Computed values

| crystal | system | method | remark | binding energy offset of the aluminum 2p3/2 photoemission peak from the substrate's own peak [eV] | initial-state term of ΔEB(Al 2p3/2) relative to the substrate line [eV] | relaxation contribution to the Al 2p3/2 chemical shift with respect to the substrate peak [eV] |
|---|---|---|---|---|---|---|
| a-Al2O3 (7.2 F/nm²) | surface Al atom (bonded to F and 4 O, and to F of the adsorbate; 1.8 Å below the adsorbate-free surface's top heavy atom) beside intact adsorbed MoF6, surface coverage 0.90 nm⁻² | r2SCAN ΔSCF on r2SCAN+rVV10 geometries | its lab check passed, but had no case like this; one small patch, and a learned potential made the glass; the surface is metastable, as it has a lower form; at best metastable, as a reacted form is lower | 0.85 | 0.70 | 0.15 |